compound; symmetry; system; functional; remark; lattice constant a [Å]; lattice constant c [Å]; mean distance from the doped site to its 9 nearest neighbours [Å]; change in volume per atom [%]
CoZnZr; P31m; Au_Co (9-fold site), 1-in-9 replacement; DFT-r2SCAN; doubtful; 7.024; 3.311; 2.788; 3.621